[r2SCAN] Al19Co6 (space group C2/m), Ar_i defect: change in total magnetic moment of the cell on adding one Ar atom = 0.00 μ_B